DFT results

r2SCAN run on Zr4In2N (I41/amd, #141), face: (0 0 1), rich: In finished: surface energy of the most stable (001) termination in the In-rich limit = 1.18 J m⁻², work function of the energetically preferred (001) termination in the indium-rich limit = 3.88 eV